We ran r2SCAN+U on triclinic Ag3HgVO4 (space group P1) and found that its electron occupation of the 2p subshell per oxygen atom is 4.9 and its band center ε_2p − E_VBM of occupied O states is -3.47 eV. When MgNiZn (space group I4mm) is calculated with r2SCAN, the reflection dip wavelength λ_dip is 520 nm and the minimum reflectance of the dip is 44 %. We ran r2SCAN+rVV10 on monoclinic Cs2Na2P2S6 (space group C2/m) and found that its n-type DOS effective mass is 0.72 m_0, its effective density of states at the conduction band edge at 300 K is 1.5e+19 cm⁻³, its energy separation between the two lowest conduction bands is 0.56 eV, its hole effective mass mh* is 1.6 m_0, its hole density-of-states effective mass is 2.3 m_0 and its effective density of states for holes at T = 300 K is 8.8e+19 cm⁻³. We ran r2SCAN on LiPdO2 (space group P-1) and found that its theoretical E_gap is 0.27 eV.